First-principles data

| crystal | case | functional | remark | oxygen K-edge photoabsorption cross section at peak 1 of 4 [Mb] | O K-edge XAS peak cross-section (peak 2 of 4) [Mb] | O K-edge absorption cross section at the 3rd of 4 peaks [Mb] | σ_abs at the 4th of 4 O K-edge maxima [Mb] |
|---|---|---|---|---|---|---|---|
| InGaZnO4 in the amorphous phase | O atom (neighbours In at 2.05 Å (which has 6 O), In at 2.12 Å (5 O), In at 2.13 Å (6 O)), no defects, quench #6, broadening = 1 eV, energy calibrated to expt. ZnO peak | r²SCAN with a full core hole | not checked against measurements; a learned potential made the glass | 1.12 | 0.59 | 0.77 | 0.42 |